Calculated properties

gas-phase dissociation Mg(allyl)⁺ → Mg⁺ + allyl | ωB97M-V//ωB97X-D3(BJ) (remark: not checked against measurements) | dissociation energy at 0 K 1.55 eV
surface reaction WBr5(ads) + SiCl3(ads) → WBr4(ads) + SiBrCl3(ads) on Si-terminated tetragonal WSi2(112) | optB88-vdW//rev-vdW-DF2 (remark: this method puts whole depositions too far uphill; the surface itself rearranges) | reaction energy for separately adsorbed reactants and products 0.96 eV
2,2,6,6-tetramethyl-3,5-heptanedione (enol) adsorbed on Mo(110), with half a layer of O in threefold hollows (2×1), undissociated, 0.55 molecules/nm² | r2SCAN+rVV10 (remark: at best metastable, as a reacted form is lower in r2SCAN+rVV10) | d_min(O_ads-Mo_surf) 2.24 Å | largest Δr(O–H) upon adsorption -0.047 Å | largest Δr(C–O) upon adsorption 0.017 Å | largest C-C bond length change, adsorbed minus free molecule -0.012 Å
gas-phase ion-pair formation e⁻ + GaMe2(OiPr) → GaMe2⁺ + OiPr⁻ + e⁻ | PBE0-D3(BJ)//ωB97X-D3(BJ) (remark: not checked against measurements) | minimum energy thermochemically required for the reaction at 0 K 8.23 eV